Calculated properties

## Ge monovacancy in the vicinity of the Si0.5Ge0.5(001)/SiO2 interface with Si0.5Ge0.5 epitaxially strained to Si, 9.0 Å into the Si0.5Ge0.5 from interface 2, at a site bonded to 2 Ge + 2 Si
HSE06 results
remark: one site in one model; one charge is only metastable; a nearby site is lower; a lower state of another sort isn't counted; this method missed its lab check
Et − Ev (+1/0), Si0.5Ge0.5: -0.28 eV
CTL (+1/0) depth below the Si0.5Ge0.5 CBM: 1.02 eV
thermodynamic transition level ε(+1/0) relative to the valence band maximum of amorphous SiO2: 4.42 eV
depth of the (+1/0) defect level below the conduction band edge of amorphous SiO2: 3.05 eV